Calculated properties

Formula & Space group & System & Theory & Strong-absorption edge at α = 10 × 10⁴ cm⁻¹ [eV] & Optical reflectivity at a wavelength of 589 nm [%] & Index of refraction at 589 nm & k at 589 nm & Index of refraction at 193 nm & k at 193 nm \\
\hline
MgC2 & P42/mnm & +0.8% biaxial strain in the (001) plane & DD-RSH-CAM & 6.497 & 10.54 & 1.961 & 0.000 & 2.757 & 0.145 \\